## C (Fd-3m), B on C's site next to interstitial H, net spin 1 μB at charge -1 and 0 μB at charge -2
r²SCAN results
remark: the pair isn't bound at some charges; one charge would lose its carrier to a band; such barriers missed their lab check, and real ones can be far lower
classical capture barrier from the configuration-coordinate curves (electron capture at charge -1): 0.07 eV
Marcus capture barrier (electron capture at charge -1): 0.07 eV

## α-quartz GeO2 (P3121), Y-Al pair (Y_Ge–Al_Ge), charge state -1, total spin 1/2, approximate point group C1
HSE06 results
net spin on all the Al atoms: -0.01 electrons
net spin on all the Ge atoms: 0.00 electrons
net spin on all the O atoms: 1.01 electrons
net spin on all the Y atoms: 0.00 electrons

## cubic ZrN (Fm-3m), cleavage fracture on (111) planes, split across an interplanar gap of 1.32 Å, exposing nitrogen on one face and zirconium on the opposite face
r²SCAN results
remark: r2SCAN probably overstates the clean faces' magnetism
largest atomic magnetic moment (at a rigid opening of 1.9 Å): 0.25 μB
largest atomic magnetic moment (at a rigid opening of 2.6 Å): 0.38 μB
largest atomic magnetic moment (at a rigid opening of 3.6 Å): 0.35 μB
largest atomic magnetic moment (rigidly separated, far apart): 0.36 μB

## monoclinic ZrO2 (P21/c), F on O's site next to Sc on Zr's site, in its lowest form at each charge
DD-r2SCAN results
remark: the supercell may bias an open shell's anisotropy; not checked against measurements
slope of the formation energy with tensile biaxial strain in the (001) plane (charge +1, Fermi level at the valence band top): 10 meV/%
slope of the formation energy with tensile strain under uniaxial stress along [100] (charge +1, Fermi level at the valence band top): 16 meV/%

## clean, dimerized Si0.5Ge0.5(100) with p(2x2) dimer buckling, Cl atom (bonded to Zr, and to Si of the surface; one of 2 alike) of intact adsorbed ZrCl4, θ = 0.82 nm⁻²
r2SCAN ΔSCF on r2SCAN+rVV10 geometries results
remark: its lab check passed, but had no case like this; one random arrangement of the alloy
core-level Cl 2p3/2 binding energy (from the vacuum level of the adsorbate-free surface, calibrated to one measured line): 204.64 eV

## an extra Sn atom in hydrogenated amorphous silicon carbonitride (SiCN:H) with 21% H, Fermi level at mid-gap
PBEsol on r2SCAN geometries results
remark: not checked against measurements; the glass is a bond-switching model; no lower charge was tried; the guest binds to a flaw of the glass in some cells; this method may prefer other sites
most stable charge state: 0.00 e

## zinc-blende GaP (F-43m), vacancy of P, net spin 0 μB at charge -1 and 1 μB at charge -2
r²SCAN results
remark: one charge is never the lowest (negative U); such barriers missed their lab check, and real ones can be far lower
classical capture barrier from the configuration-coordinate curves (electron capture at charge -1): 0.02 eV
Marcus capture barrier (electron capture at charge -1): 0.03 eV
Marcus capture barrier (hole capture at charge -2): 1.99 eV

## amorphous mixed oxide of indium, gallium and zinc in the atomic proportions 2:3:1, O atom (bonded to 3 Ga at 1.85 to 1.96 Å), pristine, quenched model 3
LAK on r2SCAN geometries results
remark: such values missed their lab check; a learned potential made the glass
quadrupole coupling C_Q of ¹⁷O: 6.06 MHz

## antiferrodistortive SrTiO3, Hg on the Ti site (Hg_Ti), overall spin moment 0 μB when the defect charge is 0, 1 μB when it is -1, metastable arrangement when it is 0
r²SCAN results
remark: one charge is never the lowest (negative U); depends on the cell's size; may include a distortion of the host itself; such values missed their lab check
relaxation energy (charge 0, from the geometry of charge -1): 0.78 eV
Huang Rhys factor (charge 0, from the geometry of charge -1): 17
effective phonon energy (charge 0, along the 0/-1 configuration coordinate): 34 meV
relaxation energy (charge -1, from the geometry of charge 0): 1.00 eV
Huang Rhys factor (charge -1, from the geometry of charge 0): 22
effective phonon energy (charge -1, along the 0/-1 configuration coordinate): 37 meV

## Si–O bond scission in Si(CH3)(OH)2-OSiH3, a molecular model of low-k organosilicate glass, via acidic hydrolysis with H3O⁺ in water, with 2 extra explicit water molecules and 1 M etchant, via an associative route
ωB97M-V/C-PCM//B3LYP-D4 results
remark: this method missed its lab check; probably too high, as the hydronium must stay beside the bond
Gibbs energy of the reactant complex relative to the separated reactants (25 °C): 19.5 kJ/mol
Gibbs energy of the first transition state relative to the separated reactants (Si-O forms and H transfer, 25 °C): 71.2 kJ/mol
Gibbs energy of the intermediate relative to the separated reactants (adduct, 25 °C): 66.9 kJ/mol
Gibbs energy of the second transition state relative to the separated reactants (Si-O breaks and H transfer, 25 °C): 81.1 kJ/mol
Gibbs energy of the product complex relative to the separated reactants (25 °C): 44.9 kJ/mol

## a-InGaZnO (In:Ga:Zn = 10:1:1) with one O atom replaced by F, first shell of the O site before the defect is introduced: Zn at 2.03 Å, In at 2.13, 2.16 and 2.37 Å
HSE06 (relaxed in HSE06) results
remark: a learned potential made the glass; not checked against measurements; one site in one model; includes a lasting rearrangement of the glass
Fermi level, counted upwards from the conduction band minimum, at which the ion takes two electrons and parts into a neutral O vacancy and a distant ion (charge +1): 0.61 eV

## Ru (P63/mmc), randomly placed Co atoms on Ru sites, 3.1 per 100 lattice sites, begun with parallel moments, atoms at rest, averaged over directions
r2SCAN + Kubo-Greenwood on PBEsol geometries results
remark: the extrapolation to zero broadening is over 20% unsure; may be somewhat high, as the method gives the perfect crystal a resistivity too; functionals differ widely on it; this functional tends to overestimate metals' moments
residual resistivity of one spin channel alone (spin parallel to the starting moments): 19 μΩ cm
residual resistivity of one spin channel alone (spin antiparallel to the starting moments): 1.3 μΩ cm

## cubic Co (Fm-3m), C_i-O_i defect pair, 108-site supercell, C–O distance 4.31 Å, no shared host neighbors, C coordinated by 6 Co and O by 6 Co
RPBE on rescaled r2SCAN geometries results
remark: not checked against measurements
binding energy (positive if they attract): -0.027 eV

## Si(100)-(2×1):H with one H on each dimer atom, etch step (*Si)2SiI2 + I(g) → (*Si)SiI3 + *Si• (I• breaking the Si-Si back bond; once the site has reacted with 1 HI), in-plane supercell area: 1.18 nm2
r2SCAN+rVV10 results
remark: this method missed its lab check on barriers; a barrierless path may exist; a structure isn't fully relaxed; its electronic state is in doubt; semilocal DFT tends to lower or remove radicals' barriers; without the halogen atom's spin-orbit coupling
transition-state energy (relative to the separated reactants): -0.36 eV

## monoclinic HfO2 (P21/c), Cu-Sc pair (Cu_i–Sc_Hf), overall spin moment 0 μB when the defect charge is 0, 1 μB when it is -1, metastable arrangement when it is 0
HSE06 + one-dimensional multiphonon theory results
remark: one charge is never the lowest (negative U); from an extrapolated curve; such values missed their lab check badly, and real capture can be far faster
direct multiphonon capture cross-section at 300 K (electron capture at charge 0): 6.7e-15 cm²
direct multiphonon capture cross-section at 150 K (electron capture at charge 0): 5.2e-15 cm²
direct multiphonon capture cross-section at 450 K (electron capture at charge 0): 7.7e-15 cm²
direct multiphonon capture coefficient at 300 K (electron capture at charge 0): 6.2e-08 cm³/s
activation energy of the capture cross-section near 300 K (electron capture at charge 0): 0.01 eV

## amorphous phase of InGaZnO4 (270 K/ps quench), O atom (neighbours Ga at 1.86 Å (which has 4 O), Zn at 2.05 Å (4 O), In at 2.18 Å (6 O), In at 2.36 Å (6 O); 2.58 Å from the defect) at an O vacancy (charge 0; the missing O was bonded to 1 In, 2 Ga and 1 Zn; nearest metals In at 1.2 Å, Ga at 1.7 Å, Ga at 2.3 Å, Zn at 2.6 Å and In at 3.6 Å)
r2SCAN with half a core hole results
remark: such values missed their lab check; a learned potential made the glass
shift of the onset of the O K-edge absorption (relative to the same atom without the defect): -0.15 eV
shift of the centroid of the O K-edge absorption (relative to the same atom without the defect): -0.32 eV

## surface reaction Ta(CH3)3Cl2(a) → Ta(CH3)2Cl2(a) + CH3(a) on Si-terminated TaSi2(10-12) with Ta preadsorbed at 17.7 atoms nm⁻², periodic surface cell of 1.53 square nanometres
harmonic transition-state theory on optB88-vdW//rev-vdW-DF2 results
remark: the same calculation in rev-vdW-DF2 missed its lab check on clean surfaces' barriers; the layer has a lower arrangement that the search missed; the surface itself rearranges; the saddle is mainly another motion than the bond's breaking; may be too fast, as any rise to the separated fragments isn't counted
log10 of the reaction probability per collision from the gas (300 °C): 0.0

## TiB2 (P6/mmm), Sn migration by the interstitial mechanism
PBEsol on r2SCAN geometries results
remark: not checked against measurements
energy of the true interstitial above the lowest form, where it takes a host atom's site: 2.82 eV

## atomic N adsorbed on Sc/Si-terminated ScSi(010) (axes c < a < b)
rev-vdW-DF2 results
remark: a site beneath the surface is lower
work function change on adsorption (one adsorbate per 1.16 nm²): 0.18 eV

## β-Si3N4(10-10) with 4.5 NH2 and 4.5 NH per nm², Cl atom (bonded to Si; one of 2 alike) of intact adsorbed SiH2Cl2, coverage 0.76 per nm²
r2SCAN ΔSCF on r2SCAN+rVV10 geometries results
remark: not checked against measurements
core-level Cl 2p3/2 binding-energy shift (relative to Cl bonded to Si in gaseous SiH2Cl2): -4.26 eV
initial-state part of the Cl 2p3/2 shift (relative to Cl bonded to Si in gaseous SiH2Cl2): -2.81 eV
final-state (screening) part of the Cl 2p3/2 shift (relative to Cl bonded to Si in gaseous SiH2Cl2): -1.45 eV

## KTaO3 (perovskite, 8 f.u. cell, 2 Na in place of K), one quasirandom cell at its zero-stress lattice parameters, P4/mmm space group, pseudocubic axes ordered a ≤ b ≤ c
LDA results
remark: the same calculation in r2SCAN+rVV10 missed its lab check; the soft mode is very sensitive to the pseudopotentials
soft-mode frequency along a: 67 cm-1
soft-mode frequency along b: 67 cm-1
soft-mode frequency along c: 52 cm-1
soft-mode share of the ionic permittivity along a: 0.79
soft-mode share of the ionic permittivity along b: 0.79
soft-mode share of the ionic permittivity along c: 0.78

## orthorhombic TiSi2 (Cmcm), Sc on the Si site (Sc_Si), most stable of the symmetry-inequivalent sites
RPBE on r2SCAN geometries results
remark: not checked against measurements
solution energy (against bulk Sc and bulk Si): 0.66 eV

## orthorhombic PdSi (Pnma), MnP structure with b < a < c, sheared on the (101) plane in the [010] direction, remaining stresses relaxed to zero
PBEsol results
true shear stress (at 15.8% shear strain): 10.5 GPa
true shear stress (at 16.2% shear strain): 10.4 GPa
true shear stress (at 16.6% shear strain): 9.87 GPa
true shear stress (at 17.5% shear strain): 9.07 GPa

## Si on C's site near the interface of SiO2 on 4H-SiC(1-100), 5.6 Å into the 4H-SiC from interface 1, at a site bonded to 4 Si
r²SCAN results
remark: one site in one model; one charge is only metastable; the same calculation in HSE06 missed its lab check
transition level above valence band of 4H-SiC (+2/+1): -0.14 eV

## cubic CdTe (F-43m), strained along the (111) plane normal, no lateral cell relaxation
r²SCAN results
true tensile stress (at 1.2% tensile strain): 0.79 GPa
true tensile stress (at 3% tensile strain): 1.93 GPa
true tensile stress (at 6% tensile strain): 3.64 GPa
true tensile stress (at 9% tensile strain): 5.04 GPa
true tensile stress (at 12% tensile strain): 5.96 GPa
true tensile stress (at 13.5% tensile strain): 6.08 GPa

## As on Al's site near the interface of Al2O3 on cation-terminated In0.5Ga0.5As(001), 2.1 Å into the amorphous Al2O3 from interface 1, the upper cation-terminated (001) face of In0.5Ga0.5As against Al2O3, at a site bonded to 6 O
r²SCAN results
remark: one site in one model; includes a wider rearrangement of the stack; not converged with the cell's size; the same calculation in HSE06 missed its lab check
effective correlation energy U (charge +1): -1.43 eV

## rhombohedral Pb2ZrTiO6 (R3m), Ag on the Pb site (Ag_Pb), at the 3a Wyckoff position with 9 O nearest neighbours, average distance 2.77 Å
HSE06 results
remark: a charge may not be stable
highest stable charge: 1 e
lowest stable charge: -2 e

## clean Ag(111), ordered monolayer of the alkyne C14H26 (R-C≡CH → RCC* + ½ H2, R = dodecyl), coverage 3.97 molecules nm⁻², 2 per surface cell
optB88-vdW on rev-vdW-DF2 geometries results
remark: this kind of calculation missed its lab check; such changes were mostly too negative; noisy by about 0.05 eV
change in work function on coating: -1.33 eV

## aqueous-phase [Ce(C2H6O2)(H2O)6]3+, distorted square antiprismatic, doublet, ligand bound by 2 alcohol OH, protonated at coordinated alcohol O ×2; ligand, in any protonation state: ethylene glycol
ωB97M-V/SMD//B3LYP-D4 with no outer waters results
HOMO energy: -9.407 eV
LUMO energy (may be a diffuse state): 0.210 eV
continuum solvation energy: -1784.2 kJ/mol
dipole moment (about the center of mass): 5.34 D

## reaction RhCp(CO)2* → RhCp(CO)* + CO* on Rh(211) precovered with 1.7 (Cp) per nm², periodic surface cell of 1.78 square nanometres
r2SCAN+rVV10//rev-vdW-DF2 results
remark: the same calculation in rev-vdW-DF2 missed its lab check on clean surfaces' barriers; the layer rearranges into a higher form than its reference, and a lower one may exist; an adsorbate's ring lies on the surface, and has nearly left its metal; the search may have missed a lower arrangement of the layer; the slab's lower magnetic state isn't used
activation barrier from the adsorbed reactant: 0.23 eV

## HfZrO4 (P-1), interstitial Pd atom (Pd_i), chemically ordered alloy, growth conditions giving the lowest formation energy, Δμ(Pd) = 0 eV with respect to elemental Pd
r2SCAN with HSE06 band edges results
remark: a lower state may be missing; not checked against measurements
formation energy with Fermi level in mid gap: 3.45 eV

## Re (P63/mmc), Ca migration by the vacancy mechanism, on Re's site, paired with a vacancy of Re
optB86b-vdW on r2SCAN geometries results
remark: not checked against measurements; may not be converged with the cell's size
solute-vacancy binding energy (positive if they attract): 1.03 eV